Compound  Case  Method  Remark  Result
decomposition of adsorbed Ta(NH3)I5 to adsorbed Ta(NH2)I5 and adsorbed H on the nitrogen-terminated (10-11) face of ε-TaN  -  harmonic transition-state theory on r²SCAN+rVV10//rev-vdW-DF2  the same calculation in rev-vdW-DF2 missed its lab check on barriers; further bonds break past the saddle  decadic logarithm of the forward rate coefficient in s⁻¹ at 200 °C 10.6; decadic logarithm of the forward rate coefficient in s⁻¹ at 300 °C 11.0; decadic logarithm of the forward rate coefficient in s⁻¹ at 400 °C 11.3; log10 kb (s⁻¹ per site, unit coverages) at 300 °C 0.7
reaction Rh(acac)(CO)2* + O* → Rh(acac)(CO)* + CO2* on Rh(211)  acac: acetylacetonate  harmonic transition-state theory on RPBE//rev-vdW-DF2  the path may rise further; only an estimate, as no saddle converged  log10 of the forward rate constant in site⁻¹ s⁻¹ at 200 °C and unit coverages -13.6; log10 of the forward rate constant in site⁻¹ s⁻¹ at 300 °C and unit coverages -9.1; log10 of the forward rate constant in site⁻¹ s⁻¹ at 400 °C and unit coverages -5.9; log10 kb (s⁻¹ per site, unit coverages) at 300 °C -2.5
AlF2I(ads) → AlFI(ads) + F(ads) on RhAl(110) with mixed Al/Rh termination  -  harmonic transition-state theory on optB88-vdW//rev-vdW-DF2  the same calculation in rev-vdW-DF2 missed its lab check on barriers; a pose with a barely broken bond is lower  decadic logarithm of the forward rate coefficient in s⁻¹ at 200 °C 6.9; decadic logarithm of the forward rate coefficient in s⁻¹ at 300 °C 8.0; decadic logarithm of the forward rate coefficient in s⁻¹ at 400 °C 8.8; log10 kb (s⁻¹ per site, unit coverages) at 300 °C 10.2
reaction Ir(EtCp)(cod)* + O* → Ir(cyclo[CCH2CH2CHCHCH2CH2CH])(EtCp)* + OH* on Ir(111)  cod: 1,5-cyclooctadiene  harmonic transition-state theory on rev-vdW-DF2  this method missed its lab check on barriers; a lower path, on which other bonds change too, may exist  log10 of the forward rate constant in site⁻¹ s⁻¹ at 200 °C and unit coverages 4.1; log10 of the forward rate constant in site⁻¹ s⁻¹ at 300 °C and unit coverages 5.6; log10 of the forward rate constant in site⁻¹ s⁻¹ at 400 °C and unit coverages 6.7; log10 kb (s⁻¹ per site, unit coverages) at 300 °C -13.9
the reaction Ti(C2H5)Cl3* + H* → TiCl3* + C2H6* on Al-terminated γ-TiAl(110)  -  harmonic transition-state theory on optB88-vdW//rev-vdW-DF2  the same calculation in rev-vdW-DF2 missed its lab check on barriers; a much lower path may exist  log10 of the forward rate constant in site⁻¹ s⁻¹ at 200 °C and unit coverages -0.2; log10 of the forward rate constant in site⁻¹ s⁻¹ at 300 °C and unit coverages 2.2; log10 of the forward rate constant in site⁻¹ s⁻¹ at 400 °C and unit coverages 3.9; log10 kb (s⁻¹ per site, unit coverages) at 300 °C 1.8
dissociation of adsorbed SiH3SiH2SiH2 into adsorbed SiH3SiH2 and SiH2 on the Si-terminated CoSi2(111) surface  -  harmonic transition-state theory on optB88-vdW//rev-vdW-DF2  the same calculation in rev-vdW-DF2 missed its lab check on barriers; a pose with a barely broken bond is lower  decadic logarithm of the forward rate coefficient in s⁻¹ at 200 °C 9.2; decadic logarithm of the forward rate coefficient in s⁻¹ at 300 °C 9.7; decadic logarithm of the forward rate coefficient in s⁻¹ at 400 °C 10.1
the reaction PO* → O* + P* on Ni-terminated δ-Ni2Si(100) (axes b < a < c)  -  harmonic transition-state theory on rev-vdW-DF2  this method missed its lab check on barriers  decadic logarithm of the forward rate coefficient in s⁻¹ at 200 °C 11.7; decadic logarithm of the forward rate coefficient in s⁻¹ at 300 °C 11.9; decadic logarithm of the forward rate coefficient in s⁻¹ at 400 °C 12.0
reaction MoH2(cyclo[C(CHCH3)CHCHCHCH])(EtCp)* → MoH2(EtCp)* + cyclo[C(CHCH3)CHCHCHCH]* on Mo(110)  -  harmonic transition-state theory on optB88-vdW//rev-vdW-DF2  the same calculation in rev-vdW-DF2 missed its lab check on barriers  decadic logarithm of the forward rate coefficient in s⁻¹ at 200 °C 11.0; decadic logarithm of the forward rate coefficient in s⁻¹ at 300 °C 11.4; decadic logarithm of the forward rate coefficient in s⁻¹ at 400 °C 11.6; log10 kb (s⁻¹ per site, unit coverages) at 300 °C 7.6
reaction cyclo[C(CH2CH3)CH2CH2CHCH]* → EtCpH* + H* on Ru(10-15)  EtCpH: 1-ethylcyclopentadiene  harmonic transition-state theory on optB88-vdW//rev-vdW-DF2  the same calculation in rev-vdW-DF2 missed its lab check on barriers  decadic logarithm of the forward rate coefficient in s⁻¹ at 200 °C 11.4; decadic logarithm of the forward rate coefficient in s⁻¹ at 300 °C 11.7; decadic logarithm of the forward rate coefficient in s⁻¹ at 400 °C 11.9; log10 kb (s⁻¹ per site, unit coverages) at 300 °C 6.8
Cl loss from SiH3Cl* to give SiH3* and Cl* on Si-terminated C49-TiSi2(021) (a axis shortest, b axis longest)  -  harmonic transition-state theory on r²SCAN+rVV10//rev-vdW-DF2  the same calculation in rev-vdW-DF2 missed its lab check on barriers; further bonds break past the saddle  decadic logarithm of the forward rate coefficient in s⁻¹ at 200 °C 11.5; decadic logarithm of the forward rate coefficient in s⁻¹ at 300 °C 11.6; decadic logarithm of the forward rate coefficient in s⁻¹ at 400 °C 11.7; log10 kb (s⁻¹ per site, unit coverages) at 300 °C -0.3; log10 γ at 300 °C, γ = reaction probability per gas-surface collision -1.1
the reaction Al(N(CH3)2)(Cp)* → Al(Cp)* + N(CH3)2* on Al-terminated θ-CuAl2(001)  -  harmonic transition-state theory on r²SCAN+rVV10//rev-vdW-DF2  the same calculation in rev-vdW-DF2 missed its lab check on barriers  decadic logarithm of the forward rate coefficient in s⁻¹ at 200 °C 3.2; decadic logarithm of the forward rate coefficient in s⁻¹ at 300 °C 5.1; decadic logarithm of the forward rate coefficient in s⁻¹ at 400 °C 6.3; log10 kb (s⁻¹ per site, unit coverages) at 300 °C 7.2
oxygen transfer from adsorbed MoOI to the Si-terminated (10-11) surface of hexagonal MoSi2 to form adsorbed MoI  -  harmonic transition-state theory on r²SCAN+rVV10//rev-vdW-DF2  the same calculation in rev-vdW-DF2 missed its lab check on barriers  decadic logarithm of the forward rate coefficient in s⁻¹ at 200 °C 8.8; decadic logarithm of the forward rate coefficient in s⁻¹ at 300 °C 9.5; decadic logarithm of the forward rate coefficient in s⁻¹ at 400 °C 10.0; log10 kb (s⁻¹ per site, unit coverages) at 300 °C 8.7
the reaction cyclo[CH(SiCl3)CHCHCHCH]* → cyclo[CH(SiCl2)CHCHCHCH]* + Cl* on Si-terminated NbSi2(10-12)  -  harmonic transition-state theory on rev-vdW-DF2  this method missed its lab check on barriers; the surface itself rearranges  decadic logarithm of the forward rate coefficient in s⁻¹ at 200 °C -0.8; decadic logarithm of the forward rate coefficient in s⁻¹ at 300 °C 1.7; decadic logarithm of the forward rate coefficient in s⁻¹ at 400 °C 3.4; log10 kb (s⁻¹ per site, unit coverages) at 300 °C -6.3; log10 γ at 300 °C, γ = reaction probability per gas-surface collision -5.8
Cu(111)-mediated dissociation Si(CH3)(OC(CF3)(CHC(CF3)(O)))_ad → SiOC(CF3)(CHC(CF3)(O))_ad + CH3_ad  -  harmonic transition-state theory on optB88-vdW//rev-vdW-DF2  the same calculation in rev-vdW-DF2 missed its lab check on barriers  decadic logarithm of the forward rate coefficient in s⁻¹ at 200 °C -4.7; decadic logarithm of the forward rate coefficient in s⁻¹ at 300 °C -1.7; decadic logarithm of the forward rate coefficient in s⁻¹ at 400 °C 0.5; log10 kb (s⁻¹ per site, unit coverages) at 300 °C 9.7
*RuH(PF3)4 → *Ru(PF3)4 + *H on RuAl(100) (Al-terminated)  -  harmonic transition-state theory on r²SCAN+rVV10//rev-vdW-DF2  the same calculation in rev-vdW-DF2 missed its lab check on barriers; only an estimate, as no saddle converged  decadic logarithm of the forward rate coefficient in s⁻¹ at 200 °C 7.5; decadic logarithm of the forward rate coefficient in s⁻¹ at 300 °C 8.4; decadic logarithm of the forward rate coefficient in s⁻¹ at 400 °C 9.1; log10 kb (s⁻¹ per site, unit coverages) at 300 °C 6.5
surface step MoBr* + H* → Mo* + HBr* over Si-terminated Mo3Si(110)  -  harmonic transition-state theory on RPBE//rev-vdW-DF2  only an estimate, as no saddle converged  log10 of the forward rate constant in site⁻¹ s⁻¹ at 200 °C and unit coverages -6.0; log10 of the forward rate constant in site⁻¹ s⁻¹ at 300 °C and unit coverages -2.4; log10 of the forward rate constant in site⁻¹ s⁻¹ at 400 °C and unit coverages 0.1; log10 kb (s⁻¹ per site, unit coverages) at 300 °C 13.1
splitting of chemisorbed WO2F into adsorbed WO2 and a fluorine adatom on Si-terminated WSi2(112) with the tetragonal structure  -  harmonic transition-state theory on rev-vdW-DF2  this method missed its lab check on barriers  decadic logarithm of the forward rate coefficient in s⁻¹ at 200 °C 7.0; decadic logarithm of the forward rate coefficient in s⁻¹ at 300 °C 7.9; decadic logarithm of the forward rate coefficient in s⁻¹ at 400 °C 8.5
step in which adsorbed H2O and adsorbed Cl react to give adsorbed HCl and adsorbed OH on W(110)  -  harmonic transition-state theory on rev-vdW-DF2  this method missed its lab check on barriers  log10 of the forward rate constant in site⁻¹ s⁻¹ at 200 °C and unit coverages -1.1; log10 of the forward rate constant in site⁻¹ s⁻¹ at 300 °C and unit coverages 1.5; log10 of the forward rate constant in site⁻¹ s⁻¹ at 400 °C and unit coverages 3.3; log10 kb (s⁻¹ per site, unit coverages) at 300 °C 9.4
Sc(CH3)Br2* + H* -> ScBr2* + CH4* on Al/Sc-terminated Al3Sc (111)  -  harmonic transition-state theory on rev-vdW-DF2  this method missed its lab check on barriers; the saddle is only one stage's, and another may be higher; DFT didn't follow the whole path  log10 of the forward rate constant in site⁻¹ s⁻¹ at 200 °C and unit coverages 4.6; log10 of the forward rate constant in site⁻¹ s⁻¹ at 300 °C and unit coverages 6.1; log10 of the forward rate constant in site⁻¹ s⁻¹ at 400 °C and unit coverages 7.2; log10 kb (s⁻¹ per site, unit coverages) at 300 °C 6.1
CH2CHCH2* dissociation to CH2CCH2* + H* on Si-terminated RhSi(011), a MnP-type structure indexed with b < a < c  -  harmonic transition-state theory on r²SCAN+rVV10//rev-vdW-DF2  the same calculation in rev-vdW-DF2 missed its lab check on barriers  decadic logarithm of the forward rate coefficient in s⁻¹ at 200 °C 0.2; decadic logarithm of the forward rate coefficient in s⁻¹ at 300 °C 2.4; decadic logarithm of the forward rate coefficient in s⁻¹ at 400 °C 3.9; log10 kb (s⁻¹ per site, unit coverages) at 300 °C 5.6
Ir(C2H5)F5* + H* -> IrF5* + C2H6* on Al/Ir-terminated IrAl (110)  -  harmonic transition-state theory on r²SCAN+rVV10//rev-vdW-DF2  the same calculation in rev-vdW-DF2 missed its lab check on barriers; only an estimate, as no saddle converged  log10 of the forward rate constant in site⁻¹ s⁻¹ at 200 °C and unit coverages -2.3; log10 of the forward rate constant in site⁻¹ s⁻¹ at 300 °C and unit coverages 0.3; log10 of the forward rate constant in site⁻¹ s⁻¹ at 400 °C and unit coverages 2.1; log10 kb (s⁻¹ per site, unit coverages) at 300 °C -6.9
decomposition of surface-bound BH2 to surface-bound BH and hydrogen adatom on Ni(111)  -  harmonic transition-state theory on optB88-vdW//rev-vdW-DF2  the same calculation in rev-vdW-DF2 missed its lab check on barriers  decadic logarithm of the forward rate coefficient in s⁻¹ at 200 °C 12.2; decadic logarithm of the forward rate coefficient in s⁻¹ at 300 °C 12.4; decadic logarithm of the forward rate coefficient in s⁻¹ at 400 °C 12.5; log10 kb (s⁻¹ per site, unit coverages) at 300 °C 10.4
adsorbed TaCl2 + adsorbed H → adsorbed TaCl + adsorbed HCl on Al-terminated Al3Ta(110)  -  harmonic transition-state theory on rev-vdW-DF2  this method missed its lab check on barriers; only an estimate, as no saddle converged  log10 of the forward rate constant in site⁻¹ s⁻¹ at 200 °C and unit coverages -7.2; log10 of the forward rate constant in site⁻¹ s⁻¹ at 300 °C and unit coverages -3.5; log10 of the forward rate constant in site⁻¹ s⁻¹ at 400 °C and unit coverages -0.8; log10 kb (s⁻¹ per site, unit coverages) at 300 °C 10.5
the reaction HCN* → CH* + N* on Ni/Si-terminated NiSi(111)  -  harmonic transition-state theory on RPBE//rev-vdW-DF2  -  decadic logarithm of the forward rate coefficient in s⁻¹ at 200 °C -1.4; decadic logarithm of the forward rate coefficient in s⁻¹ at 300 °C 1.2; decadic logarithm of the forward rate coefficient in s⁻¹ at 400 °C 3.0; log10 kb (s⁻¹ per site, unit coverages) at 300 °C 0.2; log10 γ at 300 °C, γ = reaction probability per gas-surface collision -5.1
step in which adsorbed CHCHC(CHC)CHC and adsorbed O react to give adsorbed CCHC(CHC)CHC and adsorbed OH on Co(0001)  -  harmonic transition-state theory on rev-vdW-DF2  this method missed its lab check on barriers  log10 of the forward rate constant in site⁻¹ s⁻¹ at 200 °C and unit coverages 1.0; log10 of the forward rate constant in site⁻¹ s⁻¹ at 300 °C and unit coverages 3.1; log10 of the forward rate constant in site⁻¹ s⁻¹ at 400 °C and unit coverages 4.7; log10 kb (s⁻¹ per site, unit coverages) at 300 °C 5.7
CH3N(C)CH2CH2NC(ads) → CH3N(C)CH2CHNC(ads) + H(ads) on CoAl(110) with mixed Al/Co termination  -  harmonic transition-state theory on rev-vdW-DF2  this method missed its lab check on barriers  decadic logarithm of the forward rate coefficient in s⁻¹ at 200 °C 1.1; decadic logarithm of the forward rate coefficient in s⁻¹ at 300 °C 3.2; decadic logarithm of the forward rate coefficient in s⁻¹ at 400 °C 4.8; log10 kb (s⁻¹ per site, unit coverages) at 300 °C 2.2
*SiH3F → *SiH2F + *H on Mo5Si3(110) (Si-terminated)  -  harmonic transition-state theory on rev-vdW-DF2  this method missed its lab check on barriers; the barrier may be too low, as DFT didn't follow the whole path; it probably has a faster way to split  decadic logarithm of the forward rate coefficient in s⁻¹ at 200 °C 12.8; decadic logarithm of the forward rate coefficient in s⁻¹ at 300 °C 12.8; decadic logarithm of the forward rate coefficient in s⁻¹ at 400 °C 12.8; log10 kb (s⁻¹ per site, unit coverages) at 300 °C 6.7; log10 γ at 300 °C, γ = reaction probability per gas-surface collision 0.0
the reaction SiCl2OCH(CH2N(CH3)2)(CH3)* → dmap* + SiCl2* on Si-terminated NiSi2(111)  dmap: 1-dimethylamino-2-propoxide  harmonic transition-state theory on rev-vdW-DF2  this method missed its lab check on barriers  decadic logarithm of the forward rate coefficient in s⁻¹ at 200 °C 6.2; decadic logarithm of the forward rate coefficient in s⁻¹ at 300 °C 7.3; decadic logarithm of the forward rate coefficient in s⁻¹ at 400 °C 8.1; log10 kb (s⁻¹ per site, unit coverages) at 300 °C 8.9
the reaction TiCpCl2* → TiCpCl* + Cl* on N/Ti-terminated TiN(100)  -  harmonic transition-state theory on optB88-vdW//rev-vdW-DF2  the same calculation in rev-vdW-DF2 missed its lab check on barriers  decadic logarithm of the forward rate coefficient in s⁻¹ at 200 °C 4.6; decadic logarithm of the forward rate coefficient in s⁻¹ at 300 °C 6.0; decadic logarithm of the forward rate coefficient in s⁻¹ at 400 °C 7.1; log10 kb (s⁻¹ per site, unit coverages) at 300 °C 10.2